Simulation summary

[DFT (r2SCAN)] RhPd2AuIn4 (No. 166): Rh 4d partial density of states at the Fermi level per eV per Rh atom = 0.89, Pd 4d partial density of states at the Fermi level per eV per Pd atom = 0.25, Au 5d partial density of states at the Fermi level per eV per Au atom = 0.064, In 5s partial density of states at the Fermi level per eV per In atom = 0.13, In 5p partial density of states at the Fermi level per eV per In atom = 0.31
[r2SCAN+rVV10] NiRhTe4 (No. 10): reflectivity at 450 nm = 57 %, reflectivity at 550 nm = 61 %, reflectivity at 633 nm = 61 %, reflectivity at 650 nm = 61 %
[r2SCAN+rVV10] Cs2LuScS4 (No. 164): number of electrons in occupied 5p states per Cs atom = 5.9, Cs 5p-band center vs. VBM (occupied states) = -8.30 eV, number of electrons in occupied 5d states per Lu atom = 1.9, number of electrons in occupied 4f states per Lu atom = 14, Lu 4f-band center vs. VBM (occupied states) = -3.51 eV, number of electrons in occupied 3d states per Sc atom = 1.5
[DFT (r2SCAN)] EuP6N12H4 (No. 42): distance to the convex hull = 0.0 meV atom⁻¹, E_coh = 4.56 eV atom⁻¹, ρ = 3.45 g/cc
[r2SCAN+U shifted to the HSE06 gap] MgSc2MoO6 (No. 1): refractive index n at 58° from [010] (λ = 589 nm) = 2.14, n at 589 nm along the indicatrix axis 34° from the crystallographic c axis = 2.28, refractive index n at 33° from [010] (λ = 589 nm) = 2.35
[DFT (r2SCAN)] low-temperature phase MnBi (P63/mmc): ρλ figure of merit along the worst transport axis = 17.2 ×10⁻¹⁶ Ω m², transport spin polarisation = 83 %
[r2SCAN+U] CsKPuBr6 (No. 9): absolute value of eQV_zz/h at the potassium nucleus = 0.451 MHz, highest nuclear quadrupole resonance frequency of potassium = 0.236 MHz
[r2SCAN+rVV10] VMo2Te6 (No. 12): number of electrons in occupied 5p states per Te atom = 4.2, normalized first moment of the occupied Te 5p projected density of states about E_F = -2.93 eV
[DFT (r2SCAN)] Mn6Rh5Pt (No. 65): density of states at the Fermi energy including spin-orbit interaction = 0.50 per eV per atom, cohesion energy calculated with SO coupling = 4.70 eV atom⁻¹
[DFT (r2SCAN)] HfTaFe4 (F-43m): 400–700 nm absorption cross section per volume of a sphere in water in the small-particle limit = 11 μm²/μm³, 700–1350 nm absorption cross section per volume of a sphere in water in the small-particle limit = 3.3 μm²/μm³
[DFT (r2SCAN)] Ni9Ga2Te (P4/mmm): 400–700 nm absorption cross section per volume of a sphere in water in the small-particle limit = 18 μm²/μm³, 700–1350 nm absorption cross section per volume of a sphere in water in the small-particle limit = 3.0 μm²/μm³
[DFT (r2SCAN)] Mn2Ti3S8 (No. 12): bulk modulus B = 58 GPa
[DFT (r2SCAN)] Co7NiSi16 (No. 225): unscreened plasma energy of the conduction electrons = 5.96 eV, solar absorptance α_s (opaque) = 43 %, visible light transmittance of a 10 nm film = 56 %, absorptive part ε_2 of the interband dielectric function averaged from 800 to 2500 nm = 13
[r2SCAN+rVV10] C6H10CdN4O8S2 (P21/c): electron mass parallel to the c-axis = 1.9 m0, effective electron mass along a* = 4.7 m0, electron effective mass m_e* along the b direction = 5.2 m0
[DFT (r2SCAN)] Er5NiPb3 (No. 193): reflectivity at 450 nm = 51 %, reflectivity at 550 nm = 44 %, reflectivity at 633 nm = 50 %, reflectivity at 650 nm = 50 %
[DFT (r2SCAN)] TiMnNiAl (No. 216): absorptive part of the interband relative permittivity at 0.5 eV = 19, absorptive part of the interband relative permittivity at 0.75 eV = 22, absorptive part of the interband relative permittivity at 1 eV = 40, absorptive part of the interband relative permittivity at 1.25 eV = 39, absorptive part of the interband relative permittivity at 1.5 eV = 35, absorptive part of the interband relative permittivity at 2 eV = 24